Calculated properties

compound	symmetry	system	functional	electron affinity [eV]
Hf3ZrS4Se4	P3m1	sheet, 1 layer	PBE+D3(BJ)	5.04